crystal; system; functional; remark; result
elementary step Mo(acac)3* → Mo(CH3C(O)CC(CH3)O)(acac)2* + H* on Mo(110) with 1.1 acac nm⁻² preadsorbed; 1.75 nm² cell, acac: acetylacetonate; harmonic transition-state theory on RPBE//rev-vdW-DF2; "the layer rearranges into a higher form than its reference, and a lower one may exist; the search may have missed a lower arrangement of the layer; may be too fast, as any rise to the separated fragments isn't counted"; "log10 of the forward rate constant in s⁻¹ (200 °C) 11.0; log10 of the forward rate constant in s⁻¹ (300 °C) 11.4; log10 of the forward rate constant in s⁻¹ (400 °C) 11.8; log10 of the reaction probability per collision from the gas (300 °C, if the layer doesn't block it) -7.9"
the reaction Ru(Me-amd)2(CO)2* → Ru(CH3NC(CH3)NCH2)(Me-amd)(CO)2* + H* on Ru(10-15) precovered with 5.9 CO per nm²; 1.69 nm² cell, Me-amd: N,N'-dimethylacetamidinate; harmonic transition-state theory on RPBE//rev-vdW-DF2; "may be too fast, as any rise to the separated fragments isn't counted; the reactant is unbound in this method, so this means little"; "log10 of the forward rate constant in s⁻¹ (200 °C) 6.7; log10 of the forward rate constant in s⁻¹ (300 °C) 7.9; log10 of the forward rate constant in s⁻¹ (400 °C) 8.8"
reaction Rh(MeCp)(chd)* → Rh(cyclo[C(CH2)CHCHCHCH])(chd)* + H* on Rh(111) precovered with 7.6 O per nm²; 1.57 nm² cell, chd: 1,3-cyclohexadiene; harmonic transition-state theory on rev-vdW-DF2; "this method missed its lab check on clean surfaces' barriers; includes a transfer of charge that depends on the cell, and is probably overstated; the layer has a lower arrangement that the search missed; the barrier may be too high, as the path starts above the reactants' lowest state; the layer rearranges into a higher form than its reference, and a lower one may exist; the search may have missed a lower arrangement of the layer; may be too fast, as any rise to the separated fragments isn't counted"; "log10 of the forward rate constant in s⁻¹ (200 °C) 4.5; log10 of the forward rate constant in s⁻¹ (300 °C) 5.8; log10 of the forward rate constant in s⁻¹ (400 °C) 6.8"
the reaction Ir(CH2CHCH2)3* + O* → Ir(CH2CHCH2)2(CH2CHCH)* + OH* on Ir(100); -; harmonic transition-state theory on optB88-vdW//rev-vdW-DF2; "the same calculation in rev-vdW-DF2 missed its lab check on barriers; a lower path, on which other bonds change too, may exist"; "log10 of the forward rate constant in s⁻¹ (200 °C, per site at unit coverages) 9.9; log10 of the forward rate constant in s⁻¹ (300 °C, per site at unit coverages) 10.4; log10 of the forward rate constant in s⁻¹ (400 °C, per site at unit coverages) 10.8; log10 of the backward rate constant in s⁻¹ (300 °C, per site at unit coverages) -20.9"
SiH3CH3* → CH3* + SiH3* on C54-TiSi2(111) (Si-terminated) with 17.6 Ti/nm² preadsorbed; supercell area of 1.36 nm²; harmonic transition-state theory on RPBE//rev-vdW-DF2; "the program warned about an electronic state; an adsorbed state may be short-lived; it may split as it lands; the barrier may be far too high, as the path may not begin at the reactant's lowest pose; the path may rise further; only an estimate, as no saddle converged; further bonds break past the saddle"; "log10 of the forward rate constant in s⁻¹ (200 °C) -2.3; log10 of the forward rate constant in s⁻¹ (300 °C) 0.6; log10 of the forward rate constant in s⁻¹ (400 °C) 2.6"
CH2CCHNH2* → CH2CCHNH* + H* on θ-CuAl2(101) (Al/Cu-terminated); -; harmonic transition-state theory on rev-vdW-DF2; this method missed its lab check on barriers; "log10 of the forward rate constant in s⁻¹ (200 °C) 6.5; log10 of the forward rate constant in s⁻¹ (300 °C) 7.6; log10 of the forward rate constant in s⁻¹ (400 °C) 8.5; log10 of the backward rate constant in s⁻¹ (300 °C, per site at unit coverages) 3.1; log10 of the reaction probability per collision from the gas (300 °C) 0.0"
elementary step CH3CC* → CH2CC* + H* at the Co/Si-terminated (110) surface of CoSi2; -; harmonic transition-state theory on optB88-vdW//rev-vdW-DF2; the same calculation in rev-vdW-DF2 missed its lab check on barriers; "log10 of the forward rate constant in s⁻¹ (200 °C) -0.4; log10 of the forward rate constant in s⁻¹ (300 °C) 1.8; log10 of the forward rate constant in s⁻¹ (400 °C) 3.3; log10 of the backward rate constant in s⁻¹ (300 °C, per site at unit coverages) 4.4"
elementary step cyclo[C(CH)CCCHCH]* ⟶ CHC(C)CHCHC* on the Al-terminated (10-11) facet of Ni2Al3; -; harmonic transition-state theory on rev-vdW-DF2; "this method missed its lab check on barriers; the saddle has no imaginary mode on a rigid slab; the barrier may be too low, as DFT didn't follow the whole path"; "log10 of the forward rate constant in s⁻¹ (200 °C) 0.0; log10 of the forward rate constant in s⁻¹ (300 °C) 2.2; log10 of the forward rate constant in s⁻¹ (400 °C) 3.9; log10 of the backward rate constant in s⁻¹ (300 °C) 5.7"
elementary step AlH(CH3)2* → AlH(CH3)* + CH3* over the Al termination of Al3Ti(110) covered by an additional 17.1 Al atoms per nm²; supercell area of 1.4 nm²; harmonic transition-state theory on RPBE//rev-vdW-DF2; the barrier may be too high, as the path starts above the reactants' lowest state; "log10 of the forward rate constant in s⁻¹ (200 °C) 7.5; log10 of the forward rate constant in s⁻¹ (300 °C) 8.3; log10 of the forward rate constant in s⁻¹ (400 °C) 8.8; log10 of the backward rate constant in s⁻¹ (300 °C, per site at unit coverages) 8.9; log10 of the reaction probability per collision from the gas (300 °C) -3.7"
elementary step CpHf(N(CH3)2)2* → CpHf(N(CH3)2)* + N(CH3)2* over HfN(100) with mixed Hf/N termination; -; harmonic transition-state theory on rev-vdW-DF2; this method missed its lab check on barriers; "log10 of the forward rate constant in s⁻¹ (200 °C) 4.3; log10 of the forward rate constant in s⁻¹ (300 °C) 6.0; log10 of the forward rate constant in s⁻¹ (400 °C) 7.1; log10 of the backward rate constant in s⁻¹ (300 °C, per site at unit coverages) 3.8"
Al(C2H5)3Br* → Al(C2H5)2Br* + C2H5* on aluminum-terminated D0₂₃-phase ZrAl3(110); -; harmonic transition-state theory on rev-vdW-DF2; this method missed its lab check on barriers; "log10 of the forward rate constant in s⁻¹ (200 °C) 9.1; log10 of the forward rate constant in s⁻¹ (300 °C) 9.7; log10 of the forward rate constant in s⁻¹ (400 °C) 10.2; log10 of the backward rate constant in s⁻¹ (300 °C, per site at unit coverages) 3.6"
the reaction SiH3OCH(CH3)2* → SiH2OCH(CH3)2* + H* on Si/Ti-terminated Ti5Si3(0001); -; harmonic transition-state theory on rev-vdW-DF2; "this method missed its lab check on barriers; the program warned about an electronic state; the saddle has no imaginary mode on a rigid slab; the barrier may be too low, as DFT didn't follow the whole path; it probably has a faster way to split; the saddle is mainly another motion than the bond's breaking"; "log10 of the forward rate constant in s⁻¹ (200 °C) 9.7; log10 of the forward rate constant in s⁻¹ (300 °C) 10.3; log10 of the forward rate constant in s⁻¹ (400 °C) 10.7; log10 of the backward rate constant in s⁻¹ (300 °C, per site at unit coverages) 1.0"
reaction Ni(tmeda)Cl2* → Ni(CH3N(CH3)CH2CHN(CH3)CH3)Cl2* + H* on Ni/Si-terminated NiSi(010) (axes b < a < c); tmeda: tetramethylethylenediamine; harmonic transition-state theory on rev-vdW-DF2; "this method missed its lab check on barriers; the surface itself rearranges; the path may rise further; a lower path, on which other bonds change too, may exist; it probably has a faster way to split; only an estimate, as no saddle converged; further bonds break past the saddle"; "log10 of the forward rate constant in s⁻¹ (200 °C) -1.4; log10 of the forward rate constant in s⁻¹ (300 °C) 1.2; log10 of the forward rate constant in s⁻¹ (400 °C) 2.9; log10 of the backward rate constant in s⁻¹ (300 °C, per site at unit coverages) -1.0; log10 of the reaction probability per collision from the gas (300 °C) 0.0"
SiH4* dissociation into SiH3* and H* on Si-terminated NbSi2(10-12) with 5.2 preadsorbed I atoms per nm²; supercell area of 1.53 nm²; harmonic transition-state theory on rev-vdW-DF2; "this method missed its lab check on clean surfaces' barriers; the layer rearranges into a higher form than its reference, and a lower one may exist; the surface itself rearranges"; "log10 of the forward rate constant in s⁻¹ (200 °C) 11.2; log10 of the forward rate constant in s⁻¹ (300 °C) 11.6; log10 of the forward rate constant in s⁻¹ (400 °C) 11.8"
reaction AlCl3* → AlCl2* + Cl* on Al-terminated RuAl(100) precovered with 1.9 chd per nm²; 1.61 nm² cell, chd: 1,3-cyclohexadiene; harmonic transition-state theory on r2SCAN+rVV10//rev-vdW-DF2; "the same calculation in rev-vdW-DF2 missed its lab check on clean surfaces' barriers; the saddle has no imaginary mode on a rigid slab; may be too fast, as any rise to the separated fragments isn't counted"; "log10 of the forward rate constant in s⁻¹ (200 °C) 5.1; log10 of the forward rate constant in s⁻¹ (300 °C) 6.5; log10 of the forward rate constant in s⁻¹ (400 °C) 7.4; log10 of the reaction probability per collision from the gas (300 °C, if the layer doesn't block it) 0.0"
the reaction ScCp2Cl* → ScCpCl* + (Cp)* on Al/Sc-terminated Al3Sc(111) precovered with 10.3 H per nm²; 2.03 nm² cell; harmonic transition-state theory on rev-vdW-DF2; "this method missed its lab check on clean surfaces' barriers; DFT didn't follow the whole path; may be too fast, as any rise to the separated fragments isn't counted"; "log10 of the forward rate constant in s⁻¹ (200 °C) 2.2; log10 of the forward rate constant in s⁻¹ (300 °C) 4.1; log10 of the forward rate constant in s⁻¹ (400 °C) 5.4"